crystal & case & method & remark & E_diss at 0 K [eV] \\
\hline
gas-phase dissociation ZnEt(NEt2)⁻ → Zn(NEt2)⁻ + C2H5 & - & ωB97M-V//ωB97X-D3(BJ) & not checked against measurements; the ion is at best metastable & 1.28 \\
loss of F⁻ from gaseous AlFCl2⁻ to give AlCl2 & - & ωB97M-V//ωB97X-D3(BJ) & not checked against measurements & 4.40 \\
La(OH)⁺ formation via neutral loss of OH from La(OH)2⁺ in the gas phase & - & ωB97M-V//ωB97X-D3(BJ) & not checked against measurements & 5.60 \\
the gas-phase dissociation GeCl3(SMe)⁻ → GeCl3 + SMe⁻ & - & ωB97M-V//ωB97X-D3(BJ) & not checked against measurements & 2.84 \\
gas-phase dissociation N2F2⁻ (in loosely held pieces) → NF⁻ + NF & parent molecule: difluorodiazene & ωB97M-V//ωB97X-D3(BJ) & not checked against measurements & 6.71 \\
gas-phase release of a singly charged fluorine cation from SeO2F2⁺ to form SeO2F & - & ωB97M-V//ωB97X-D3(BJ) & not checked against measurements & 8.15 \\
loss of Cl⁻ from gaseous HfCl3(NCO)⁻ to give HfCl2(NCO) & - & ωB97M-V//ωB97X-D3(BJ) & not checked against measurements & 2.88 \\
the gas-phase dissociation Ge(vinyl)4⁺ (rearranged) → Ge(vinyl)3 + C2H3⁺ & - & ωB97M-V//ωB97X-D3(BJ) & not checked against measurements & 4.10 \\
bond cleavage in gaseous SnF(NH2)⁻ yielding Sn(NH2)⁻ and a neutral F atom & - & ωB97M-V//ωB97X-D3(BJ) & not checked against measurements & 5.26 \\
gas-phase dissociation ZnCl(hmds)⁺ → ZnCl⁺ + hmds & hmds: bis(trimethylsilyl)amido & ωB97M-V//ωB97X-D3(BJ) & not checked against measurements & 4.51 \\
the gas-phase dissociation BF(OH)⁻ → BF + OH⁻ & - & ωB97M-V//ωB97X-D3(BJ) & not checked against measurements & 3.06 \\
reaction ZnO⁻(g) → Zn(g) + O⁻(g) & - & ωB97M-V//ωB97X-D3(BJ) & not checked against measurements & 1.88 \\
gas-phase dissociation Al(NEt2)3⁺ → Al(NEt2)2⁺ + NEt2 & - & ωB97M-V//ωB97X-D3(BJ) & not checked against measurements & 2.31 \\
the gas-phase dissociation SiH2(CF3)⁻ → SiH(CF3) + H⁻ & - & ωB97M-V//ωB97X-D3(BJ) & not checked against measurements & 4.24 \\
gas-phase dissociation FeCpCl(CO)2⁺ → FeCpCl(CO)⁺ + CO & - & ωB97M-V//ωB97X-D3(BJ) & not checked against measurements & 0.79 \\
gas-phase dissociation GaH2(OMe)⁻ → GaH2⁻ + OCH3 & - & ωB97M-V//ωB97X-D3(BJ) & not checked against measurements & 2.98 \\
gas-phase dissociation RuH2(PF3)3⁺ (rearranged) → RuH2(PF3)2 + PF3⁺ & - & ωB97M-V//ωB97X-D3(BJ) & not checked against measurements & 5.08 \\
gas-phase reaction Sb(CF3)⁺ → Sb + CF3⁺ & - & ωB97M-V//ωB97X-D3(BJ) & not checked against measurements & 2.06 \\
loss of Cl⁻ from gaseous SbCl2⁻ to give SbCl & - & ωB97M-V//ωB97X-D3(BJ) & not checked against measurements; a ground state's spin is unsure & 1.52 \\
gas-phase release of a singly charged bromine cation from MgBr2⁺ to form MgBr & - & ωB97M-V//ωB97X-D3(BJ) & not checked against measurements & 5.41 \\
gas-phase release of a singly charged fluorine cation from SnFCl2⁺ to form SnCl2 & - & ωB97M-V//ωB97X-D3(BJ) & not checked against measurements & 11.26 \\
gas-phase dissociation Fe(CO)3(NMe3)⁻ → Fe(CO)3⁻ + NMe3 & - & ωB97M-V//ωB97X-D3(BJ) & not checked against measurements; spin-contaminated; a ground state's spin is unsure & 0.52 \\
gas-phase dissociation RuCpH⁺ → RuCp + H⁺ & - & ωB97M-V//ωB97X-D3(BJ) & not checked against measurements & 9.51 \\
the gas-phase dissociation YBr2(NH2)⁻ → YBr(NH2)⁻ + Br & - & ωB97M-V//ωB97X-D3(BJ) & not checked against measurements & 4.60 \\
the gas-phase dissociation WF3Cl⁺ → WF2Cl + F⁺ & - & ωB97M-V//ωB97X-D3(BJ) & not checked against measurements & 13.99 \\
dissociation of gaseous YBr2(NH2)⁻ into YBr2⁻ and NH2 & - & ωB97M-V//ωB97X-D3(BJ) & not checked against measurements & 3.71 \\
gas-phase release of a singly charged bromine cation from PF2Br⁺ to form PF2 & - & ωB97M-V//ωB97X-D3(BJ) & not checked against measurements & 4.23 \\
the gas-phase dissociation W(CO)4(PF3)⁻ → W(CO)3(PF3)⁻ + CO & - & ωB97M-V//ωB97X-D3(BJ) & not checked against measurements & 2.05 \\
the gas-phase dissociation ZrF4(SMe2)⁺ (in loosely held pieces) → ZrF4⁺ + Me2S & - & ωB97M-V//ωB97X-D3(BJ) & not checked against measurements & 5.53 \\
gas-phase dissociation AlMe2(StBu)⁺ → AlMe(StBu) + CH3⁺ & - & ωB97M-V//ωB97X-D3(BJ) & not checked against measurements & 5.08 \\
reaction CoF(NH2)⁺(g) → CoF(g) + NH2⁺(g) & - & ωB97M-V//ωB97X-D3(BJ) & not checked against measurements; a ground state's spin is unsure; spin-contaminated & 5.28 \\
gas-phase fragmentation [SbH2F]⁺ (rearranged structure) → [SbH2]⁺ + F & - & ωB97M-V//ωB97X-D3(BJ) & not checked against measurements & 3.61 \\